{"formula": "CsCl-type IrAl(110) carrying a lone C adsorbate in every surface cell", "case": "cell cross-section parallel to the surface: 101 Å²", "xc": "DFT-r2SCAN", "mean length of the Ir–C bonds joining the added atoms to the substrate [Å]": 1.88}